## selenium (space group P3121, #152), +1.5% biaxial strain in the (0001) plane
PET-OMat-S+D3(BJ) (machine-learned potential) results
min. optical phonon freq. at Γ (imag. as negative): 111.8 cm⁻¹

## TiSiC2 (space group P63mc)
MACE-MPA-0 (machine-learned potential) results
min. optical phonon freq. at Γ (imag. as negative): 97.35 cm⁻¹

## 1T-tantalum diselenide, -1% biaxial strain in the (0001) plane
optB88-vdW results
min. optical phonon freq. at Γ (imag. as negative): 136.5 cm⁻¹

## B8 aluminum phosphide, -0.5% biaxial strain in the (0001) plane
PBE results
min. optical phonon freq. at Γ (imag. as negative): 188.3 cm⁻¹

## LaCuOS (space group P4/nmm)
PBE results
min. optical phonon freq. at Γ (imag. as negative): 61.13 cm⁻¹
relative permittivity ε_r (electronic contribution, averaged over directions): 7.376
mean long-wavelength refractive index: 2.716

## Ta3PtSi4 (space group Pm, #6)
MACE-MPA-0 (machine-learned potential) results
remark: doubtful: it relaxed to a cell whose proportions differ from the given one's by over 8%
min. optical phonon freq. at Γ (imag. as negative): 44.10 cm⁻¹

## In2GaAlSe6 (space group P-6m2, #187)
MACE-MPA-0 (machine-learned potential) results
min. optical phonon freq. at Γ (imag. as negative): -82.03 cm⁻¹

## Hf3AlC (space group Pm-3m, #221)
SevenNet-0 (machine-learned potential) results
min. optical phonon freq. at Γ (imag. as negative): 70.10 cm⁻¹

## MoReS4, sheet, -1.6% biaxial strain in its plane
PBE results
min. optical phonon freq. at Γ (imag. as negative): 115.4 cm⁻¹

## copper gallium oxide (space group R3m, #160)
MACE-MPA-0 (machine-learned potential) results
min. optical phonon freq. at Γ (imag. as negative): 84.41 cm⁻¹

## yttrium oxyselenide (space group P-3m1, #164), +2% uniaxial strain along [0001], other dimensions held
PBE results
min. optical phonon freq. at Γ (imag. as negative): 125.4 cm⁻¹
relative permittivity ε_r (electronic contribution, averaged over directions): 5.553

## ScInO3 (space group R32, #155)
PBE results
min. optical phonon freq. at Γ (imag. as negative): 147.2 cm⁻¹